First-principles data

Compound  Space group  Case  Theory  Remark  Result
amorphous Si4O5N2  -  one Ar atom, at one cell's lowest site, centred 2.85 Å from the nearest atom of the undisturbed glass, closest contact Ar to O 2.94 Å  PBE0-D3(BJ) on r2SCAN+rVV10 geometries  not checked against measurements; a learned potential made the glass  solution energy E_sol (gas-phase reference, negative = bound) -0.04 eV
SiOCN glass (H atomic fraction 11%, model stoichiometry Si40O40N18C10H14)  -  one triplet O2 molecule, at one cell's lowest site, centred 2.95 Å from the nearest atom of the undisturbed glass, closest contact O to H 2.54 Å  r2SCAN+rVV10  not checked against measurements; the glass is a bond-switching model; the search can miss sites where the gas takes an electron or reacts  solution energy E_sol (gas-phase reference, negative = bound) -0.30 eV; ZPE correction to the solution energy 0.02 eV
tetragonal dititanium nitride  P4_2/mnm  Al dopant on a N site, rich limits set by the pure elements or spontaneous vacancies, ignoring other compounds  PBEsol on r2SCAN geometries  not checked against measurements  heat of solution of bulk aluminum at the Ti-rich limit 3.51 eV; heat of solution of bulk aluminum at the N-rich limit 7.93 eV
Ti5Si3  P63/mcm  Al on Si's site  r2SCAN meta-GGA  not checked against measurements  solution energy of Al relative to bulk Al and bulk Si 1.37 eV
tetragonal ditungsten nitride  I4_1/amd  Cu dopant on a W site  PBEsol on r2SCAN geometries  not checked against measurements; the host's order may not be its lowest  solution energy of Cu relative to bulk Cu and bulk W 0.52 eV
borosilicate glass with four B to 15 Si (modelled as Si30B8O72)  -  one H2 molecule, at one cell's lowest site, centred 2.86 Å from the nearest atom of the undisturbed glass, closest contact H to O 2.61 Å  rev-vdW-DF2 on r2SCAN+rVV10 geometries  not checked against measurements; the glass is a bond-switching model  solution energy E_sol (gas-phase reference, negative = bound) -0.11 eV
a-ZrO2  -  one H2O molecule, at one cell's lowest site, centred 1.54 Å from the nearest atom of the undisturbed glass, closest contact H to O 1.49 Å  r2SCAN on r2SCAN+rVV10 geometries  not checked against measurements; a learned potential made the glass; bonds of the glass change; for the intact gas, which may also react with the glass  solution energy E_sol (gas-phase reference, negative = bound) -0.53 eV
cubic cobalt disilicide  Fm-3m  Na dopant on a Si site, rich limits set by the pure elements or spontaneous vacancies, ignoring other compounds  RPBE on r2SCAN geometries  not checked against measurements  heat of solution of bulk sodium at the Co-rich limit 2.68 eV; heat of solution of bulk sodium at the Si-rich limit 3.30 eV
interstitial Rh in a-SiN:H with 20 at.% H  -  charge 0, mean over cells' lowest sites  r2SCAN meta-GGA  not checked against measurements; the glass is a bond-switching model; the glass settled further in some cells; the guest binds to a flaw of the glass in some cells  incorporation energy with respect to bulk Rh 1.62 eV; solution energy referenced to the isolated Rh atom -3.78 eV
Ag dissolved interstitially in a-Si:H with 10% H  -  charge +1, Fermi level at mid-gap, mean over cells' lowest sites  r2SCAN+rVV10 on r2SCAN geometries  not checked against measurements; a learned potential made the glass; the glass settled further in some cells  incorporation energy with respect to bulk Ag 0.38 eV; solution energy referenced to the isolated Ag atom -2.79 eV
tetragonal copper dialuminide  I4/mcm  Na dopant on a Cu site  optB86b-vdW on r2SCAN geometries  not checked against measurements  solution energy of Na relative to bulk Na and bulk Cu 2.77 eV
a-SiC:H (42 at.% H, Si40C44H60)  -  one HF molecule, at one cell's lowest site, centred 2.23 Å from the nearest atom of the undisturbed glass, closest contact H to H 1.45 Å  rev-vdW-DF2 on r2SCAN+rVV10 geometries  not checked against measurements; the glass is a bond-switching model  solution energy E_sol (gas-phase reference, negative = bound) -0.38 eV
amorphous TiN with one added Na atom  -  relaxed from the largest voids, mean over sites  PBEsol on r2SCAN geometries  not checked against measurements; a learned potential made the glass; the glass settled further at some sites  incorporation energy with respect to bulk Na 0.89 eV
Ni interstitial in hydrogenated amorphous silicon carbonitride (a-SiCN:H, 39 at.% H)  -  charge +1, Fermi level at mid-gap, mean over cells' lowest sites  HSE06 on r2SCAN geometries  not checked against measurements; the glass is a bond-switching model; the glass settled further in some cells  solution energy referenced to the isolated Ni atom -1.90 eV
cubic copper  Fm-3m  O at an interstitial site, most stable site, O next to 6 Cu, O taken from H2O with release of H2  RPBE on rescaled r2SCAN geometries  the same calculation in r2SCAN missed its lab check on heats of solution  heat of solution without zero-point correction 2.82 eV; solution energy including r2SCAN zero-point energy 2.61 eV
an extra La atom in organosilicate glass (SiCOH) with two methyl groups to three Si  -  charge +2, Fermi level at mid-gap, mean over cells' lowest sites  PBEsol on r2SCAN geometries  not checked against measurements; the glass is a bond-switching model  incorporation energy with respect to bulk La 0.90 eV; solution energy referenced to the isolated La atom -3.85 eV